compound  symmetry  system  functional  remark  result
ordered ZnCl$_{1.5}$Br$_{0.5}$  Pmm2  aluminum at the zinc position (next to 2 Br and 2 Cl), substituted fraction x = 1/8  PET-OMat-S+D3(BJ) (machine-learned potential)  -  substitution energy 0.58 eV
Sc$_2$Zr$_3$Zn$_2$(11$\bar{2}$0) surface  R3m  film 9.5 angstroms in thickness  DFT (r2SCAN)  -  work function 3.70 eV
Ca$_2$AuAg  Fm$\bar{3}$m  neutral gold vacancy, 32-atom host supercell  vdW-DF-cx  -  density of states within about 0.4 eV of the Fermi level 0.654 states/eV per atom
V$_7$Ru(100) surface  I4/mmm  film 6.3 angstroms in thickness  r2SCAN+SOC  -  density of states within about 0.2 eV of the Fermi level 1.298 states/eV per atom
Ba3RuO5  Immm  -  OFR2  doubtful: it includes the strain energy of another functional's geometry  formation energy -2.29 eV per atom
VSnS$_2$Se$_2$  P$\bar{3}$m1  bismuth at the tin position, substituted fraction x = 1/4  HSE06+D3(BJ)  doubtful: the run may have ended in a false, metastable or unconverged electronic or spin state  density of states within about 0.4 eV of the Fermi level 0.229 states/eV per atom; spin polarisation near the Fermi level 30.90 %; net spin moment of the cell 4.011 μB; largest spin moment on one atom 1.592 μB
BaZn$_2$GeSi  I4mm  neutral silicon-on-zinc antisite defect, vs. pure elements, 25 atoms/cell  MACE-MPA-0 (machine-learned potential)  -  formation energy 0.73 eV
ordered In$_{0.5}$Ga$_{0.5}$P$_{0.5}$Sb$_{0.5}$(100) surface  Pmm2  film 14.7 angstroms in thickness  r2SCAN+rVV10  -  electron affinity 4.24 eV
CaPtAl(100) surface  Pnma  film 7.1 angstroms in thickness  WC  -  work function 3.73 eV
Ni$_2$In$_3$  P$\bar{3}$m1  -  OFR2  -  density of states within about 0.4 eV of the Fermi level 0.345 states/eV per atom
Ba$_2$Ag$_2$CoO$_2$Se$_2$(100) surface  I4/mmm  film 4.0 angstroms in thickness  DFT (LDA)  -  density of states within about 0.2 eV of the Fermi level 0.539 states/eV per atom; spin polarisation near the Fermi level -76.78 %; largest spin moment on one atom 2.281 μB
Hf$_2$Te(100) surface  C2/m  film 7.5 angstroms in thickness  DFT-PBEsol  -  work function 4.05 eV
Hf$_2$IrCo$_2$  -  (100) surface slab, ca. 10 Å thick, in the ordered crystal's own setting, outermost Co sites occupied by Ru  DFT-PBEsol  -  work function 3.93 eV
ordered TiW$_{0.5}$Mo$_{0.5}$Te$_4$  Pmm2  -  rVV10  -  density of states within about 0.4 eV of the Fermi level 0.758 states/eV per atom
Pt$_2$CuGa(100) surface  I4/mmm  film 6.0 angstroms in thickness  hybrid DFT (HSE06)  -  density of states within about 0.2 eV of the Fermi level 0.256 states/eV per atom
Sc$_3$ZnAl$_3$Si$_2$(10$\bar{1}$0) surface  P$\bar{6}$2m  film 11.6 angstroms in thickness  DFT-PBEsol  -  work function 3.43 eV
Sr$_2$RhPtN  P4/mmm  -  vdW-DF3-opt1  doubtful: it includes the strain energy of another functional's geometry  formation energy -0.71 eV per atom
LaLuAl$_2$O$_6$  P4/mmm  -  DFT-PBEsol  -  electron effective mass 0.49 electron masses
MnAu8Cu2  -  (110) film, about 8 Å thick (on the ordered crystal's own axes)  WC  -  magnetic moment 0.40 μB per atom
RhTeBr  -  oxygen at the bromine position in a sheet, substituted fraction x = 1/12  DFT-PBEsol  -  ionization energy 5.24 eV
Fe5Rh  -  (100) film, about 13 Å thick, with Ni for the outermost Fe  DFT (r2SCAN)  -  density of states within about 0.2 eV of the Fermi level 0.674 states/eV per atom; spin polarisation near the Fermi level -63.67 %; largest spin moment on one atom 2.914 μB
ordered Zr$_2$CTe$_{0.5}$Se$_{0.5}$(11$\bar{2}$0) surface  P$\bar{6}$m2  film 5.2 angstroms in thickness  HSEsol  -  calculated band gap 0.00 eV
Y2NBi  P4/nmm  -  DFT (r2SCAN)  -  lattice constant a 4.546 Å; lattice constant c 9.062 Å; density 7.108 g/cm³; mean distance to the nearest neighbour 2.503 Å; mean distance from Y to its nearest neighbour 2.293 Å
Sc$_4$Rh$_2$AuCu(10$\bar{1}$0) surface  R$\bar{3}$m  film 4.0 angstroms in thickness  hybrid DFT (HSE06)  -  work function 3.07 eV